Calculated properties

| compound | functional | magnetic moment [μB per atom] |
|---|---|---|
| rock salt baria | PBEsol | 0.00 |